When Ga2AsP [P-4m2] (2 + 2 superlattice) is calculated with PET-OMat-S (machine-learned potential), the mean lattice thermal conductivity at 300 K is 26.83 W/(m K), the lattice thermal conductivity across the c axis at 300 K is 29.09 W/(m K), the lattice thermal conductivity along the c axis at 300 K is 22.31 W/(m K) and the mean lattice thermal conductivity at 300 K with a single isotope of each element is 27.43 W/(m K). In experiments on GaP0.5As0.5 (alloy, F-43m), the thermal conductivity is 0.14 W/(cm K) (polycrystal, 273 K, Te-, Se- or Si-doped, n = 2-4e18 cm-3). When tetragonal Nb4Rh4Ga2BiSb [I-4, tetragonal] (using the Nb4Co4Ga2BiSb cell parameters) is calculated with HSE06, the lowest optical phonon at the zone centre (negative if imaginary) is 116.8 cm⁻¹. When Hg2Br3I [Cm] is calculated with LDA, the hole mass (harmonic mean over directions) is 0.640 m_e, the shear modulus (Hill average) is 7.57 GPa, the Young's modulus (Hill average) is 19.46 GPa and the Poisson's ratio (Hill average) is 0.285. When Mn2N [P63/mmc] (+3.6% biaxial strain in the (0001) plane, other dimensions held) is calculated with LDA, the density of states within about 0.2 eV of the Fermi level is 0.865 states/eV per atom. We ran r2SCAN on orthorhombic ordered In0.5Al0.5N [Pmm2, orthorhombic] and found that its volume is 13 Å³/atom. We ran PET-OMat-S (machine-learned potential) on tetragonal Ga2BP3 [I-4m2, tetragonal] and found that its lowest optical phonon at the zone centre (negative if imaginary) is 97.15 cm⁻¹. We ran HSE06 on rhombohedral ordered Hg0.25Cd0.75S0.25Te0.75 [R3m, rhombohedral] and found that its formation energy is -0.5 eV/atom. We ran LDA on rock salt SnP and found that its density of states within about 0.2 eV of the Fermi level is 0.305 states/eV per atom and its mean Fermi velocity is 14.48 10⁵ m/s. When tetragonal TaPt2Cu [I4/mmm, tetragonal] is calculated with HISS, the density of states within about 0.2 eV of the Fermi level is 0.097 states/eV per atom. We ran r2SCAN on monoclinic NaH2N [Cm, monoclinic] and found that its calculated smallest direct gap is 2.797 eV. We ran PET-OMat-S (machine-learned potential) on hexagonal Pd2Ge [P-62m, hexagonal] (-3% (0001) biaxial strain) and found that its volume is 15 Å³/atom. When monoclinic ordered Cu2ZnSi0.5Ge0.5S4 [Pm, monoclinic] is calculated with PBEsol, the bulk modulus is 88 GPa. We ran PET-OMat-S (machine-learned potential) on trigonal PdAuIn2 [P-3m1, trigonal] and found that its bulk modulus is 71 GPa. We ran HSE06 on tetragonal FeRhSi2 [P4/mmm, tetragonal] and found that its transverse speed of sound in a polycrystal is 2.321 km/s and its elastic Debye temperature is 343.2 K. When cubic HfAuGa [F-43m, cubic] ((001) in-plane biaxial strain of +3%, no out-of-plane cell relaxation) is calculated with PBEsol0, the calculated band gap is 1.3 eV. We ran PBEsol on tetragonal PbO2 [I41/amd, tetragonal] (+1.5% (100) biaxial strain) and found that its lowest optical phonon at the zone centre (negative if imaginary) is 79.37 cm⁻¹.